Formula & Symmetry & Functional & Result \\
\hline
SrRuAl4 & Pmma & DFT (r2SCAN) & interband ε2 (3 eV) 14; interband ε2 (5 eV) 8.9 \\
ScPt₂Cu intermetallic & P4/mmm, #123 & DFT (r2SCAN) & interband ε2 (3 eV) 20; interband ε2 (5 eV) 8.7 \\
Li₂Rh intermetallic & P6/mmm, #191 & DFT (r2SCAN) & interband ε2 (0.5 eV) 4.0; interband ε2 (0.75 eV) 9.9; interband ε2 (1 eV) 13; interband ε2 (1.25 eV) 13; interband ε2 (1.5 eV) 16; interband ε2 (2 eV) 24 \\
Li₄Cd₂Sn intermetallic & R-3m, #166 & DFT (r2SCAN) & interband ε2 (3 eV) 15; interband ε2 (5 eV) 3.8 \\
Y₂PdGa₆ intermetallic & Fm-3m, #225 & DFT (r2SCAN) & interband ε2 (3 eV) 20; interband ε2 (5 eV) 9.6 \\
AuSc4N3 & P63/mmc & DFT (r2SCAN) & interband ε2 (3 eV) 5.0; interband ε2 (5 eV) 6.2 \\
La₄ScTe₅ (lanthanum scandium telluride) & I4/mmm, #139 & r2SCAN+rVV10 & interband ε2 (0.5 eV) 55; interband ε2 (0.75 eV) 14; interband ε2 (1 eV) 6.8; interband ε2 (1.25 eV) 4.3; interband ε2 (1.5 eV) 3.5; interband ε2 (2 eV) 3.2 \\
Sr2IrAgN & P4/mmm & DFT (r2SCAN) & interband ε2 (0.5 eV) 7.4; interband ε2 (0.75 eV) 1.2; interband ε2 (1 eV) 3.3; interband ε2 (1.25 eV) 15; interband ε2 (1.5 eV) 20; interband ε2 (2 eV) 11 \\